Within DFT (r2SCAN), HgSeTeZn (space group C2) is found to have a mean bond length at the Hg site for 4-fold coordination of 2.758 Å and a mean bond length at the Zn site for 4-fold coordination of 2.562 Å.